1. Ca2SrBaSb2O in Imm2: MACE-MPA-0 (machine-learned potential) VRH shear modulus G 22.68 GPa, Young's modulus E in the Hill approximation 56.57 GPa, highest zone-center phonon frequency of the computed cell 279.0 cm⁻¹, enthalpy of mixing ΔH_mix from the I4mm end members BaSr3Sb2O and BaCa3Sb2O 30.97 meV/atom, Poisson's ratio (Hill) 0.247, longitudinal acoustic velocity (polycrystalline average) 3.888 km s⁻¹
2. Cu2Ag2Co in I4/mmm: MACE-MPA-0 (machine-learned potential) VRH shear modulus G 37.43 GPa, Young's modulus E in the Hill approximation 100.8 GPa, second-order elastic constant C11 168.7 GPa, second-order elastic constant C12 62.76 GPa, second-order elastic constant C13 100.4 GPa, second-order elastic constant C33 120.9 GPa
3. BiCs2F6 in Fm-3m: SevenNet-0 (machine-learned potential) VRH shear modulus G 3.40 GPa, Young's modulus E in the Hill approximation 9.04 GPa, second-order elastic constant C11 13.12 GPa, second-order elastic constant C12 6.69 GPa, second-order elastic constant C44 3.53 GPa, Poisson's ratio (Hill) 0.330
4. W3V5 in Cmmm: MACE-MPA-0 (machine-learned potential) VRH shear modulus G 76.07 GPa, Young's modulus E in the Hill approximation 207.4 GPa, Poisson's ratio (Hill) 0.363, longitudinal acoustic velocity (polycrystalline average) 5.551 km s⁻¹, S-wave velocity of the polycrystalline material 2.572 km s⁻¹, elastic Debye temperature θD 353.3 K
5. UPO4Cl in Cmcm: SevenNet-l3i5 (machine-learned potential) VRH shear modulus G 32.88 GPa, Young's modulus E in the Hill approximation 87.77 GPa, Poisson's ratio (Hill) 0.335, longitudinal acoustic velocity (polycrystalline average) 4.880 km s⁻¹, S-wave velocity of the polycrystalline material 2.433 km s⁻¹, elastic Debye temperature θD 324.4 K
6. VMgO3 in Cmcm: r2SCAN VRH shear modulus G 36.28 GPa, Young's modulus E in the Hill approximation 99.06 GPa, maximum atom-resolved spin moment 1.025 Bohr magnetons, Poisson's ratio (Hill) 0.365, longitudinal acoustic velocity (polycrystalline average) 7.607 km s⁻¹, S-wave velocity of the polycrystalline material 3.505 km s⁻¹
7. YSrSe2F in P4/nmm: PBEsol VRH shear modulus G 12.90 GPa, Young's modulus E in the Hill approximation 36.03 GPa, second-order elastic constant C11 104.5 GPa, second-order elastic constant C12 42.73 GPa, second-order elastic constant C13 37.58 GPa, second-order elastic constant C33 81.96 GPa
8. Ni5Si in P-62m: SevenNet-0 (machine-learned potential) VRH shear modulus G 45.72 GPa, Young's modulus E in the Hill approximation 127.2 GPa, second-order elastic constant C11 256.1 GPa, second-order elastic constant C12 176.7 GPa, second-order elastic constant C13 146.1 GPa, second-order elastic constant C33 297.1 GPa